Crystal & Symmetry & experiment & Functional & Result \\
\hline
hexagonal HfNiBe & P$\bar{6}$m2, #187 & - & DFT (LDA) & density 10.58 g/cm³; states at Fermi level 0.70 per eV per atom \\
Ba2AsCl & I41/amd & - & r2SCAN+rVV10 & density 4.47 g/cm³; energy above competing phases -16 meV/atom; cohesive energy 4.24 eV/atom \\
monoclinic Cd$_{4}$AsSe$_{2}$Cl & Pm, #6 & - & r2SCAN+rVV10 & density 5.22 g/cm³ \\
OsBe2 & P63/mmc & - & DFT (r2SCAN) & density 12.04 g/cm³; energy above competing phases 46 meV/atom; cohesive energy 5.52 eV/atom; states at Fermi level 0.58 per eV per atom \\
trigonal PtB (platinum monoboride) & P$\bar{3}$m1, #164 & PtB (hexagonal, P63/mmc): density 17.25 g/cm³ (theoretical density from lattice) & DFT (PBE) & density 14.53 g/cm³; energy above competing phases 6 meV/atom; cohesive energy 6.08 eV/atom; states at Fermi level 0.09 per eV per atom \\
tetragonal AuGaGeSe$_{4}$ & I$\bar{4}$, #82 & - & r2SCAN+rVV10 & density 6.37 g/cm³; energy above competing phases 33 meV/atom; cohesive energy 3.46 eV/atom \\
orthorhombic Li$_{2}$Be$_{2}$SiTe$_{5}$ & Imm2, #44 & - & DFT (r2SCAN) & density 4.40 g/cm³; energy above competing phases 53 meV/atom; cohesive energy 3.20 eV/atom \\
cubic LaAcF$_{6}$ & Fm$\bar{3}$m, #225 & - & DFT (r2SCAN) & density 7.71 g/cm³; cohesive energy 5.83 eV/atom \\
tellurite (tellurium dioxide) & - & density 5.9 g/cm³ (orthorhombic, 298 K) & r2SCAN+D4 & density 5.73 g/cm³; energy above competing phases -59 meV/atom \\
Na2CaPdBi4 & P4/nmm & - & r2SCAN+rVV10 & density 7.99 g/cm³; energy above competing phases 21 meV/atom; cohesive energy 2.88 eV/atom; states at Fermi level 0.44 per eV per atom \\
Li4HfTe4 & P2/m & - & DFT (r2SCAN) & density 4.88 g/cm³; energy above competing phases 103 meV/atom; cohesive energy 3.44 eV/atom \\
BaMg2CoH8 & R-3m & - & r2SCAN+rVV10 & density 3.54 g/cm³; energy above competing phases 17 meV/atom; cohesive energy 2.86 eV/atom; states at Fermi level 0.06 per eV per atom \\
trigonal Li$_{3}$LaSb$_{2}$ & P$\bar{3}$m1, #164 & - & r2SCAN+rVV10 & density 4.86 g/cm³; energy above competing phases -33 meV/atom; cohesive energy 3.47 eV/atom \\
PrHg2 & P6/mmm & - & DFT (r2SCAN) & density 11.64 g/cm³; energy above competing phases -21 meV/atom; states at Fermi level 0.65 per eV per atom \\
tetragonal NaSr$_{2}$AuO$_{4}$ & P4/mmm, #123 & - & DFT (r2SCAN) & density 6.46 g/cm³; energy above competing phases -23 meV/atom; cohesive energy 4.43 eV/atom \\
half-Heusler HfRuSb & - & - & DFT (r2SCAN) & density 10.75 g/cm³; energy above competing phases 58 meV/atom; cohesive energy 5.67 eV/atom; states at Fermi level 1.12 per eV per atom \\